β-trisilicon tetranitride, iron in an interstitial position (Feᵢ), charge -2, spin 1, about Cs symmetry, nucleus: N with 4 Si at 1.80 to 1.89 Å, 2.78 Å from the atom with the most spin / PBEsol on HSE06 geometries (remark: the sign means little, as η is near 1) / ¹⁴N nuclear quadrupole coupling constant -1.17 MHz